First-principles data

pair of neutral Cl and Br atoms in vacuum, lowest-lying state found, measured from the free-atom dissociation limit by scalar-relativistic r2SCAN (remark: not checked against measurements) -> interatomic potential at 0.5 Å 1170.3 eV, interatomic potential at 0.6 Å 649.8 eV, interatomic potential at 0.7 Å 394.4 eV, interatomic potential at 0.8 Å 256.0 eV, interatomic potential at 0.9 Å 169.6 eV, interatomic potential at 1 Å 111.9 eV
an isolated pair of neutral Ca and Sn atoms, lowest electronic state found, relative to the separate atoms by scalar-relativistic CCSD(T) (remark: not checked against measurements) -> interatomic potential at 0.7 Å 595.6 eV, interatomic potential at 0.8 Å 368.0 eV, interatomic potential at 0.9 Å 240.0 eV, interatomic potential at 1 Å 162.3 eV, interatomic potential at 1.1 Å 112.1 eV, interatomic potential at 1.2 Å 77.40 eV
pair of neutral V and I atoms in vacuum, lowest-lying state found, measured from the free-atom dissociation limit by scalar-relativistic r2SCAN (remark: not checked against measurements; r2SCAN's free V atom has a configuration that isn't the lowest in CCSD(T)) -> interatomic potential at 1.6 Å 14.28 eV, interatomic potential at 1.8 Å 4.452 eV, interatomic potential at 2 Å -0.258 eV, interatomic potential at 2.2 Å -2.378 eV
pair of neutral K and Zr atoms in vacuum, lowest-lying state found, measured from the free-atom dissociation limit by scalar-relativistic Hartree-Fock (remark: not checked against measurements) -> interatomic potential at 0.25 Å 8217.4 eV, interatomic potential at 0.3 Å 5413.7 eV, interatomic potential at 0.35 Å 3783.7 eV, interatomic potential at 0.4 Å 2643.6 eV, interatomic potential at 0.45 Å 1879.7 eV, interatomic potential at 0.5 Å 1381.0 eV
pair of neutral K and Sn atoms in vacuum, lowest-lying state found, measured from the free-atom dissociation limit by scalar-relativistic ωB97M-V (remark: not checked against measurements) -> interatomic potential at 2 Å 4.367 eV, interatomic potential at 2.2 Å 2.097 eV, interatomic potential at 2.4 Å 0.478 eV, interatomic potential at 2.6 Å -0.491 eV, interatomic potential at 2.8 Å -1.013 eV
pair of neutral I and Cs atoms in vacuum, lowest-lying state found, measured from the free-atom dissociation limit by scalar-relativistic CCSD(T) (remark: not checked against measurements) -> interatomic potential at 2.4 Å 0.881 eV, interatomic potential at 2.6 Å -1.408 eV, interatomic potential at 2.8 Å -2.637 eV
an isolated pair of neutral F and Mn atoms, lowest electronic state found, relative to the separate atoms by scalar-relativistic PBE0 (remark: not checked against measurements) -> interatomic potential at 0.125 Å 10960.7 eV, interatomic potential at 0.15 Å 7947.4 eV, interatomic potential at 0.2 Å 4525.2 eV, interatomic potential at 0.25 Å 2804.7 eV, interatomic potential at 0.3 Å 1867.3 eV, interatomic potential at 0.35 Å 1308.9 eV
pair of neutral In and Lu atoms in vacuum, lowest-lying state found, measured from the free-atom dissociation limit by scalar-relativistic PBE0 (remark: not checked against measurements) -> interatomic potential at 0.9 Å 409.3 eV, interatomic potential at 1 Å 256.5 eV, interatomic potential at 1.1 Å 166.2 eV, interatomic potential at 1.2 Å 109.8 eV, interatomic potential at 1.3 Å 73.50 eV, interatomic potential at 1.4 Å 49.68 eV
an isolated pair of neutral Cd and I atoms, lowest electronic state found, relative to the separate atoms by scalar-relativistic LDA (remark: not checked against measurements) -> interatomic potential at 0.35 Å 9329.3 eV, interatomic potential at 0.4 Å 6496.4 eV, interatomic potential at 0.45 Å 4714.6 eV, interatomic potential at 0.5 Å 3498.2 eV, interatomic potential at 0.6 Å 1980.4 eV, interatomic potential at 0.7 Å 1152.6 eV
pair of neutral Br and Sb atoms in vacuum, lowest-lying state found, measured from the free-atom dissociation limit by scalar-relativistic PBE0 (remark: not checked against measurements) -> interatomic potential at 2.2 Å -2.085 eV, interatomic potential at 2.4 Å -2.776 eV
an isolated pair of neutral Cl and Fe atoms, lowest electronic state found, relative to the separate atoms by scalar-relativistic r2SCAN (remark: not checked against measurements) -> interatomic potential at 0.5 Å 861.9 eV, interatomic potential at 0.6 Å 499.2 eV, interatomic potential at 0.7 Å 283.2 eV, interatomic potential at 0.8 Å 160.1 eV, interatomic potential at 0.9 Å 95.31 eV, interatomic potential at 1 Å 59.79 eV
pair of neutral N and Pb atoms in vacuum, lowest-lying state found, measured from the free-atom dissociation limit by scalar-relativistic r2SCAN (remark: not checked against measurements; lacks spin-orbit coupling, which matters here) -> interatomic potential at 1.4 Å 7.623 eV, interatomic potential at 1.5 Å 3.114 eV, interatomic potential at 1.6 Å 0.403 eV, interatomic potential at 1.8 Å -1.899 eV, interatomic potential at 2 Å -2.259 eV
pair of neutral Al and Sc atoms in vacuum, lowest-lying state found, measured from the free-atom dissociation limit by scalar-relativistic MP2 (remark: not checked against measurements) -> interatomic potential at 1 Å 75.57 eV, interatomic potential at 1.1 Å 50.40 eV, interatomic potential at 1.2 Å 31.85 eV, interatomic potential at 1.3 Å 20.87 eV, interatomic potential at 1.4 Å 13.91 eV, interatomic potential at 1.5 Å 9.432 eV
an isolated pair of neutral Rh and Cd atoms, lowest electronic state found, relative to the separate atoms by scalar-relativistic ωB97M-V (remark: not checked against measurements) -> interatomic potential at 0.8 Å 589.6 eV, interatomic potential at 0.9 Å 360.8 eV, interatomic potential at 1 Å 230.9 eV, interatomic potential at 1.1 Å 150.6 eV, interatomic potential at 1.2 Å 98.66 eV, interatomic potential at 1.3 Å 64.63 eV
pair of neutral I and Pt atoms in vacuum, lowest-lying state found, measured from the free-atom dissociation limit by scalar-relativistic MP2 (remark: not checked against measurements; less sure, as one determinant describes the pair poorly) -> interatomic potential at 0.6 Å 2489.2 eV
pair of neutral Si and Cs atoms in vacuum, lowest-lying state found, measured from the free-atom dissociation limit by scalar-relativistic Hartree-Fock (remark: not checked against measurements) -> interatomic potential at 0.25 Å 8101.6 eV, interatomic potential at 0.3 Å 5408.4 eV, interatomic potential at 0.35 Å 3711.4 eV, interatomic potential at 0.4 Å 2609.6 eV, interatomic potential at 0.45 Å 1896.4 eV, interatomic potential at 0.5 Å 1423.1 eV